Simulation summary

the reaction (CH3)2NNH2* → N(CH3)2* + NH2* on Ru(0001) precovered with 1.3 cod per nm² (1.59 nm² cell, cod: 1,5-cyclooctadiene) was studied in harmonic transition-state theory on r²SCAN+rVV10//rev-vdW-DF2 (remark: the same calculation in rev-vdW-DF2 missed its lab check on clean surfaces' barriers; may be too fast, as any rise to the separated fragments isn't counted), where its log10 of the forward rate constant in s⁻¹ (200 °C) equals 9.9, its log10 of the forward rate constant in s⁻¹ (300 °C) equals 10.5 and its log10 of the forward rate constant in s⁻¹ (400 °C) equals 10.9.
Within harmonic transition-state theory on optB88-vdW//rev-vdW-DF2, *MoO$_{2}$F$_{2}$ → *MoO$_{2}$F + *F on C$_{2}$H$_{5}$*-precovered Mo(110), 3.6 C$_{2}$H$_{5}$* nm⁻² (supercell area of 1.12 nm²) (remark: the same calculation in rev-vdW-DF2 missed its lab check on clean surfaces' barriers; may be too fast, as any rise to the separated fragments isn't counted) is found to have a log10 of the forward rate constant in s⁻¹ (200 °C) of 7.9, a log10 of the forward rate constant in s⁻¹ (300 °C) of 8.8, a log10 of the forward rate constant in s⁻¹ (400 °C) of 9.5 and a log10 of the reaction probability per collision from the gas (300 °C, if the layer doesn't block it) of 0.0.
Within harmonic transition-state theory on RPBE//rev-vdW-DF2, the reaction Si$_{2}$H$_{6}$* + F* → SiH$_{3}$SiH$_{2}$* + HF* on Si-terminated tetragonal WSi$_{2}$(112) precovered with 14.5 F per nm² (supercell area of 1.24 nm²) (remark: the surface itself rearranges; the layer rearranges into a lower form than its reference; the layer has a lower arrangement that the search missed; the layer rearranges into a higher form than its reference, and a lower one may exist; may include a further rebuilding of the surface) is found to have a log10 of the forward rate constant in s⁻¹ (200 °C, per site at unit coverages) of -16.4, a log10 of the forward rate constant in s⁻¹ (300 °C, per site at unit coverages) of -11.5 and a log10 of the forward rate constant in s⁻¹ (400 °C, per site at unit coverages) of -8.1.
the conversion of adsorbed Hf(NH)I and adsorbed hydrogen into adsorbed Hf(NH) and adsorbed HI on Hf/N-terminated HfN(100) was studied in harmonic transition-state theory on rev-vdW-DF2 (remark: this method missed its lab check on barriers; freeing the products takes more than this barrier; probably too high; only an estimate, as no saddle converged; a reactant or product has no intact minimum), where its log10 of the forward rate constant in s⁻¹ (200 °C, per site at unit coverages) equals -19.7, its log10 of the forward rate constant in s⁻¹ (300 °C, per site at unit coverages) equals -13.7 and its log10 of the forward rate constant in s⁻¹ (400 °C, per site at unit coverages) equals -9.5.
Within harmonic transition-state theory on rev-vdW-DF2, HCO(ads) → CO(ads) + H(ads) on clean Si-terminated ZrSi$_{2}$(021), axes c < a < b (remark: this method missed its lab check on barriers) is found to have a log10 of the forward rate constant in s⁻¹ (200 °C) of 4.3, a log10 of the forward rate constant in s⁻¹ (300 °C) of 5.8, a log10 of the forward rate constant in s⁻¹ (400 °C) of 6.9 and a log10 of the backward rate constant in s⁻¹ (300 °C, per site at unit coverages) of 3.4.
Within harmonic transition-state theory on rev-vdW-DF2, CH$_{3}$CH$_{2}$I(ads) → CH$_{2}$CH$_{2}$I(ads) + H(ads) on Rh(111) at a F precoverage of 9.9 nm⁻² (supercell area of 1.01 nm²) (remark: this method missed its lab check on clean surfaces' barriers; the barrier may be too high, as the path starts above the reactants' lowest state) is found to have a log10 of the forward rate constant in s⁻¹ (200 °C) of 2.4, a log10 of the forward rate constant in s⁻¹ (300 °C) of 4.0, a log10 of the forward rate constant in s⁻¹ (400 °C) of 5.2 and a log10 of the backward rate constant in s⁻¹ (300 °C, per site at unit coverages) of 8.7.
Within harmonic transition-state theory on optB88-vdW//rev-vdW-DF2, BHOC(CH$_{3}$)(CHC(CH$_{3}$)(O))* → acac* + BH* on Ir(100) (acac: acetylacetonate) (remark: the same calculation in rev-vdW-DF2 missed its lab check on barriers) is found to have a log10 of the forward rate constant in s⁻¹ (200 °C) of 5.1, a log10 of the forward rate constant in s⁻¹ (300 °C) of 6.5, a log10 of the forward rate constant in s⁻¹ (400 °C) of 7.4 and a log10 of the backward rate constant in s⁻¹ (300 °C, per site at unit coverages) of 3.6.
Within harmonic transition-state theory on RPBE//rev-vdW-DF2, the surface decomposition Al(CH$_{2}$CHCH$_{2}$)* → Al* + CH$_{2}$CHCH$_{2}$* on NiAl(100) terminated by aluminum (remark: the saddle has no imaginary mode on a rigid slab; the barrier may be too low, as DFT didn't follow the whole path) is found to have a log10 of the forward rate constant in s⁻¹ (200 °C) of 13.0, a log10 of the forward rate constant in s⁻¹ (300 °C) of 13.1, a log10 of the forward rate constant in s⁻¹ (400 °C) of 13.1 and a log10 of the backward rate constant in s⁻¹ (300 °C, per site at unit coverages) of 4.8.
Within harmonic transition-state theory on optB88-vdW//rev-vdW-DF2, the reaction Zr(CH3CH(CH2)CH3)I3* → Zr(CH3C(CH2)CH3)I3* + H* on Al-terminated D023-ZrAl3(110) (remark: the same calculation in rev-vdW-DF2 missed its lab check on barriers; the barrier may be too low, as DFT didn't follow the whole path) is found to have a log10 of the forward rate constant in s⁻¹ (200 °C) of 8.3, a log10 of the forward rate constant in s⁻¹ (300 °C) of 9.2, a log10 of the forward rate constant in s⁻¹ (400 °C) of 9.8 and a log10 of the backward rate constant in s⁻¹ (300 °C, per site at unit coverages) of 8.6.
Within harmonic transition-state theory on optB88-vdW//rev-vdW-DF2, the reaction SiF(CH3)2* → SiFCH3* + CH3* on Pt(111) (remark: the same calculation in rev-vdW-DF2 missed its lab check on barriers) is found to have a log10 of the forward rate constant in s⁻¹ (200 °C) of 6.7, a log10 of the forward rate constant in s⁻¹ (300 °C) of 7.6, a log10 of the forward rate constant in s⁻¹ (400 °C) of 8.3 and a log10 of the backward rate constant in s⁻¹ (300 °C, per site at unit coverages) of 3.0.
Within harmonic transition-state theory on RPBE//rev-vdW-DF2, the reaction SiN(CH3)2* + H* → HN(CH3)2* + Si* on Ni/Si-terminated NiSi(010) (axes b < a < c) (remark: the saddle is only one stage's, and another may be higher; DFT didn't follow the whole path) is found to have a log10 of the forward rate constant in s⁻¹ (200 °C, per site at unit coverages) of -2.0, a log10 of the forward rate constant in s⁻¹ (300 °C, per site at unit coverages) of 0.8, a log10 of the forward rate constant in s⁻¹ (400 °C, per site at unit coverages) of 2.7 and a log10 of the backward rate constant in s⁻¹ (300 °C, per site at unit coverages) of 2.2.
Al(CH$_{3}$)$_{2}$F(a) → Al(CH$_{3}$)F(a) + CH$_{3}$(a), CoAl(110), Al/Co termination was studied in harmonic transition-state theory on rev-vdW-DF2 (remark: this method missed its lab check on barriers), where its log10 of the forward rate constant in s⁻¹ (200 °C) equals 9.8, its log10 of the forward rate constant in s⁻¹ (300 °C) equals 10.2, its log10 of the forward rate constant in s⁻¹ (400 °C) equals 10.5, its log10 of the backward rate constant in s⁻¹ (300 °C, per site at unit coverages) equals 3.1 and its log10 of the reaction probability per collision from the gas (300 °C) equals 0.0.